Computed values

Calculations on the point defect In_As⁰ (next to 2 Ga and 2 In) in monoclinic In2GaAsSb2 [Pm] (24-atom supercell, referenced to the pure elements) with PET-OMat-S+D3(BJ) (machine-learned potential) yield a ΔEf of 1.4 eV.
Calculations on a neutral Hf interstitial in HfZrO4 [I41/a] (24-atom cell, from the pure elements) with DFT-PBE (remark: doubtful: it includes the strain energy of another functional's geometry) yield a ΔEf of 4.2 eV.
Calculations on a neutral Si vacancy (site 6 of 6) in SnSi11 [P-4m2] (24-atom cell, Sn-rich) with PET-OMat-S (machine-learned potential) yield a ΔEf of 3.4 eV.
With MACE-MPA-0+D3(BJ) (machine-learned potential), we obtain for a neutral Se vacancy (site 5 of 5) in Ga8Se5S3 [P3m1] (48-atom cell, from the pure elements) a ΔEf of 2.5 eV.
With DFT-PBE, we obtain for the point defect F_i⁰ in cubic diamond (C) (54-atom supercell, referenced to the pure elements) a ΔEf of 12.4 eV.
Calculations on a neutral Hf vacancy in HfNbCN [P4/mmm] (under +1.5% of biaxial strain in the (001) plane (on the ordered crystal's own axes), 32-atom cell, from the pure elements) with DFT-PBEsol yield a ΔEf of 4.3 eV.
With DFT (LDA), we obtain for the point defect Ga_i⁰ in tetragonal In2GaAlAs4 [P-42m] (32-atom supercell, referenced to the pure elements) (remark: doubtful: it includes the strain energy of another functional's geometry) a ΔEf of 2.0 eV.
With DFT (LDA), we obtain for a neutral Se-on-Ge antisite (site 3 of 4) in SnGe4SeTe4 [Cm] (30-atom cell, from the pure elements) (remark: doubtful: it includes the strain energy of another functional's geometry) a ΔEf of 1.0 eV.
Calculations on the point defect Vac_N⁰ (site 1 of 2) in rhombohedral Al5N2P2As [R3m] (30-atom supercell, referenced to the pure elements) with PET-OMat-S (machine-learned potential) yield a ΔEf of 3.2 eV.
Calculations on the point defect C_i⁰ in trigonal HfTaNbC3 [P3m1] (24-atom supercell, referenced to the pure elements) with MACE-MPA-0 (machine-learned potential) yield a ΔEf of 4.7 eV.
With DFT (LDA), we obtain for the point defect Vac_Te⁰ (site 2 of 6) in monoclinic ScBi2SbTe6 [Cm] (30-atom supercell, referenced to the pure elements) (remark: doubtful: it includes the strain energy of another functional's geometry) a ΔEf of 2.0 eV.
With DFT-PBEsol, we obtain for a neutral Se vacancy in Pb3S2Se [Immm] (30-atom cell, from the pure elements) (remark: doubtful) a ΔEf of 1.8 eV.
Calculations on a neutral O vacancy (site 4 of 4) in Ca2GeO4 [P21/c] (28-atom cell, from the pure elements) with DFT (r2SCAN) yield a ΔEf of 3.9 eV.
Calculations on a neutral Au vacancy (8-fold site) in SrAu5 [P6/mmm] (54-atom cell, Au-rich) with DFT (LDA) (remark: doubtful: it includes the strain energy of another functional's geometry) yield a ΔEf of 1.6 eV.
With DFT (LDA), we obtain for the point defect Te_Zn⁰ in tetragonal ZnTe [I-4m2] ((001) biaxial strain ε = -1%, 32-atom cell, Te-rich limit) (remark: doubtful: it includes the strain energy of another functional's geometry) a ΔEf of 1.6 eV.
With DFT-PBEsol, we obtain for the point defect Vac_Sr⁰ (site 1 of 2) in tetragonal BaSrHfZrO6 [P4/mmm] (40-atom supercell, referenced to the pure elements) a ΔEf of 8.6 eV.
With rev-vdW-DF2, we obtain for the point defect Vac_Se⁰ (site 6 of 7) in monoclinic W2Mo2Se7Te [Pm] (24-atom supercell, referenced to the pure elements) a ΔEf of 3.0 eV.
With DFT (r2SCAN), we obtain for the point defect Vac_Sn⁰ (site 3 of 3) in trigonal ordered Sn0.5Ge0.5 [P3m1] (24-atom simulation cell, Ge-rich chemical potentials) (remark: doubtful) a ΔEf of 1.6 eV.
With DFT (LDA), we obtain for the point defect In_Sc⁰ (site 1 of 2) in monoclinic YSc2InN4 [P2/m] (32-atom supercell, referenced to the pure elements) (remark: doubtful: it includes the strain energy of another functional's geometry) a ΔEf of 4.7 eV.
With PET-OMAD-S (machine-learned potential), we obtain for a neutral Al-on-C antisite (next to 3 Nb and 3 Ti) in Ti3NbAl2C2 [P3m1] (32-atom cell, from the pure elements) a ΔEf of 5.9 eV.
With DFT-PBE, we obtain for the point defect H_i⁰ in 4H-Ge [P6_3/mmc] (32-atom supercell, referenced to the pure elements) (remark: doubtful) a ΔEf of 1.2 eV.
With DFT-PBEsol, we obtain for the point defect Vac_Se⁰ (next to 1 Hf and 2 Zr) in tetragonal ordered Hf0.5Zr0.5Se2 [I-4m2] (30-atom supercell, referenced to the pure elements) a ΔEf of 2.3 eV.
With DFT (LDA), we obtain for the point defect Vac_Ga⁰ in spinel CdGa2O4 [Fd-3m] (28-atom supercell, referenced to the pure elements) (remark: doubtful: it includes the strain energy of another functional's geometry) a ΔEf of 9.7 eV.
With DFT (r2SCAN), we obtain for the point defect Al_As⁰ (site 2 of 3) in trigonal ordered AlAs0.5Sb0.5 [P3m1] (48-atom supercell, referenced to the pure elements) (remark: doubtful) a ΔEf of 3.4 eV.